DFT results

| compound | symmetry | case | functional | remark | result |
|---|---|---|---|---|---|
| monoclinic HfO2 | P21/c | Sc on Hf's site next to interstitial H, charge 0, C1 symmetry, local vibrational mode: the highest of 3, mainly a stretch of O-H | HSE06 at r2SCAN's lattice | rough, as the stretch pulls hard on its neighbours | harmonic frequency 3425 cm^-1 |
| Si(001)-(2×1):H surface (termination intact outside the sites involved) | - | band of the antisymmetric Sn-H stretch of SnH3 bonded to Ge (2 modes per cell) at the reacting site after the step SnH4(g) → SnH3* + H* (at the two atoms of one dimer (bare Ge and bare Ge)), supercell cross-section 2.4 nm² | r2SCAN+rVV10 | the product may have lower forms | intensity-weighted band center in the harmonic approximation 1910 cm^-1; Morse-estimated fundamental ν<sub>01</sub> 1846 cm^-1; harmonic wavenumber with deuterium substituted for hydrogen 1358 cm^-1 |
| quartz (O<sub>2</sub>Si) | P3<sub>2</sub>21 | H in an interstitial position, charge -1, C1 symmetry, local vibrational mode: the highest of 3, mainly a stretch of Si-H | DFT (r2SCAN) | - | harmonic frequency 2044 cm^-1; harmonic LVM frequency ω after D-for-H substitution at the defect 1470 cm^-1; harmonic vibrational frequency with silicon-30 substituted for silicon-28 at a site 1.51 Å from the defect's hydrogen atom 2043 cm^-1 |
| β-Si3N4(0001) with 6.0 NH2 and 6.0 NH per nm² | - | band of the antisymmetric C-H stretch of CH2 bonded to two C (mixed with the antisymmetric C-H stretch of CH2 bonded to C and Si; antisymmetric C-H stretch of CH3 bonded to C; one mode per cell) at the reacting site after the step N-H* + Si(nPr)Cl3 → N-Si(nPr)Cl2* + HCl, 1.5 nm² cell | r2SCAN+rVV10 | such values missed their lab check in r2SCAN+rVV10; the product may have lower forms | harmonic vibrational frequency 3063 cm^-1; Morse-estimated fundamental ν<sub>01</sub> 2932 cm^-1; harmonic wavenumber with deuterium substituted for hydrogen 2267 cm^-1 |
| wurtzite GaN | P63mc | Al on Ga's site next to interstitial H, charge +1, Cs symmetry, local vibrational mode: the highest of 6, mainly a stretch of N-H | HSE06 at r2SCAN's lattice | - | harmonic frequency 3637 cm^-1 |
| AlN(10-10) surface with each top-layer Al capped by one NH<sub>2</sub> and each top-layer N by one H | - | band of the Si-N stretch of NH bonded to Al and Si (mixed with the skeletal bend at Si bonded to three C and N; bend of NH bonded to three Al; one mode per cell) at the reacting site after the step N-H* + SiMe3(NMe2) → N-SiMe3* + HNMe2, supercell cross-section 0.9 nm² | DFT-PBEsol | the product may have lower forms | harmonic vibrational frequency 905 cm^-1 |
| α-Al<sub>2</sub>O<sub>3</sub>(0001) surface without adsorbates | - | band of the symmetric C-H stretch of CH3 bonded to Si (3 modes per cell) at the reacting site after the step SiMe3(NMe2) → SiMe3* + NMe2*, supercell cross-section 1.4 nm² | rev-vdW-DF2 | such values missed their lab check in r2SCAN+rVV10; the product may have lower forms | intensity-weighted band center in the harmonic approximation 2929 cm^-1 |
| OH/H-terminated Ge(100)-(2×1) (one of each per dimer, all OH on the same side of the dimer row) | - | band of the O-H stretch of OH bonded to Ge (2 modes per cell) at the reacting site after the step O-H* + MoO2Cl2 → O-MoO2Cl* + HCl, supercell cross-section 1.3 nm² | DFT-PBEsol | the product may have lower forms | intensity-weighted band center in the harmonic approximation 3656 cm^-1 |
| gaseous SiF3⁻ | - | singlet, anion of: silicon trifluoride | ωB97X-D3(BJ) | - | harmonic vibrational frequency of mode 1 of 6 (ascending order) 279 cm^-1; harmonic vibrational frequency of mode 2 of 6 (ascending order) 280 cm^-1; harmonic vibrational frequency of mode 3 of 6 (ascending order) 400 cm^-1; harmonic vibrational frequency of mode 4 of 6 (ascending order) 692 cm^-1; harmonic vibrational frequency of mode 5 of 6 (ascending order) 693 cm^-1; harmonic vibrational frequency of mode 6 of 6 (ascending order) 720 cm^-1 |